## Al10RhCuNi8 in I4/mmm
PBEsol results
ΔHf: -0.68 eV/atom

## Pd3PtCa2Si4 in C222, substitutional aluminum on the silicon site (Al_Si) (site 3 of 3), substitution level 1/12
r2SCAN results
a-axis length: 5.851 Å
lattice constant b: 5.888 Å
c: 10.16 Å
average distance from the dopant site to its 5 nearest neighbors: 2.517 Å
change in average atomic volume: 0.689 %

## HfSeHBr in R3m, isolated sheet, 1L nanosheet
r2SCAN+SOC results
calculated direct band gap: 2.357 eV

## PtRb4As2 in C2/m
r2SCAN results
a-axis length: 10.17 Å
lattice constant b: 5.874 Å
c: 9.995 Å
mass per unit volume: 4.059 g/cm3
avg. NN distance rNN: 3.028 Å
⟨dNN⟩ for As: 2.340 Å

## Cu3Ni2Mg in R-3m
PBEsol results
elastic tensor component C33: 273.4 GPa
elastic tensor component C44: 49.02 GPa
ν (Hill average): 0.318
polycrystalline longitudinal sound velocity: 5.396 km/s
shear sound speed (polycrystalline): 2.788 km/s
ΘD (elastic): 408.9 K

## Cu7P in Fm-3m, neutral phosphorus-on-copper antisite defect (P_Cu) (next to 10 Cu and 2 P), 32-site supercell
r2SCAN results
mean radial displacement of the defect's first coordination shell (positive outward): 0.016 Å
maximum change in position of a host atom: 0.168 Å

## HfY5N6 in C2/m, (010) face, 15.2 Å thick film
r2SCAN+D3(BJ)-ATM results
work function Φ: 2.55 eV

## SnZnSSe, In substituting for Zn in a sheet, 1 in 9
r2SCAN results
remark: doubtful
work function Φ: 4.09 eV

## SnPb3Se4 in I4/mmm, neutral interstitial hydrogen atom (H_i), 32 atoms per supercell, pure elements as reference
r2SCAN results
remark: doubtful
defect formation energy: 1.17 eV

## V5MnFe4 in P4/mmm, (101) surface, 11.1 Å film
MACE-MPA-0 (machine-learned potential) results
surface energy per unit area: 3.09 J m⁻²

## GaSc4YN6 in P2/m, neutral nitrogen vacancy (V_N) (site 3 of 4), 24 atoms per supercell, pure elements as reference
optB88-vdW results
remark: doubtful: it includes the strain energy of another functional's geometry
defect formation energy: 4.48 eV

## AuRhO2 in P63/mmc
HSE12s results
calculated largest eigenvalue gap in the neighborhood of the Fermi level: 2.009 eV
calculated HOMO-LUMO gap: 2.009 eV

## Ir2Mo5Nb in P-4m2, neutral molybdenum vacancy (V_Mo) (site 2 of 2), 32-site supercell
PBEsol results
density of electronic states g(E) within roughly 0.4 eV on either side of the Fermi level: 1.022 states/eV per atom

## Hf2YCa3As6 in C2/m, neutral calcium vacancy (V_Ca) (site 2 of 2), 36-site supercell
HSE06 results
density of electronic states g(E) within roughly 0.4 eV on either side of the Fermi level: 0.301 states/eV per atom

## GaTi2C in R-3m, (11-20) face, 4.6 Å thick film
r2SCAN results
avg. NN distance rNN: 2.212 Å
slab thickness d between the centres of the outermost atoms: 2.952 Å
separation of the closest pair of atoms: 2.019 Å

## Co3Si in P63/mmc, substitutional aluminum on the silicon site (Al_Si), substitution level 1/6
PBEsol+DMFT results
largest screened d-shell local moment in the paramagnetic phase: 0.386 Bohr magnetons
largest unscreened (instantaneous) d-shell local moment: 1.469 Bohr magnetons

## wurtzstannite copper zinc silicon selenide, substitutional gold on the copper site (Au_Cu), substitution level 1/8
HSE06 results
substitution energy E_sub: 0.93 eV

## BiTi2Zr2Sb in I4mm
PET-MAD-S 1.6 (machine-learned potential) results
lowest zone-center optical phonon frequency (negative if imaginary): 66.09 cm-1

## Sc8C2N3 in C2/m, (110) surface, 16.6 Å film
PBEsol results
density of electronic states g(E) within roughly 0.2 eV on either side of the Fermi level: 0.684 states/eV per atom

## Al2GaAs3 in Pmn21, (100) face, 8.0 Å thick film
r2SCAN results
surface energy per unit area: 0.80 J m⁻²

## Ag8Au in I4/mmm, (100) face, 8.6 Å thick film
r2SCAN results
avg. NN distance rNN: 2.826 Å
slab thickness d between the centres of the outermost atoms: 7.044 Å
separation of the closest pair of atoms: 2.823 Å

## ZnAgCr4S8 in F-43m
HSE06 results
highest spin moment of any atom: 2.911 Bohr magnetons

## tetragonal perovskite lead titanate
PBE0-1/3 results
calculated largest eigenvalue gap in the neighborhood of the Fermi level: 4.603 eV
calculated HOMO-LUMO gap: 4.603 eV

## SnAg2MgSe4 in I-42m, substitutional arsenic on the selenium site (As_Se), As doping level: 12.5%
r2SCAN results
remark: doubtful: the moment doesn't fit the electron count, so bands are partly filled on this k-mesh
calculated HOMO-LUMO gap: 0.000 eV

## CuTlS in P4/nmm, isolated sheet, 2-layer-thick film
HSE06 results
calculated band-gap energy: 1.04 eV

## CdY2Ge2 in P4/mbm, substitutional tin on the germanium site (Sn_Ge), substitution level 1/12
r2SCAN results
substitution energy E_sub: 0.57 eV

## scheelite-type zirconium germanate, (101) face, 8.8 Å thick film
LDA results
remark: doubtful: it includes the strain energy of another functional's geometry
surface energy per unit area: 2.04 J m⁻²

## Sn3Bi12S19Cl2 in P31m, far pair
r2SCAN+rVV10 results
calculated largest eigenvalue gap in the neighborhood of the Fermi level: 0.786 eV
calculated HOMO-LUMO gap: 0.000 eV

## Ca3SeC3 in P-6m2, (11-20) surface, 4.0 Å film
LDA results
valence band maximum below the vacuum level: 3.30 eV

## AlGa2Ni4Y in R-3m, (10-10) face, 5.8 Å thick film
PBEsol results
avg. NN distance rNN: 2.429 Å
slab thickness d between the centres of the outermost atoms: 5.306 Å
separation of the closest pair of atoms: 2.208 Å

## TlAcSe2 in R-3m
PBEsol results
ΔHf: -1.37 eV/atom

## AlNiIrY2 in Imm2
vdW-DF2 results
density of electronic states g(E) within roughly 0.2 eV on either side of the Fermi level: 0.795 states/eV per atom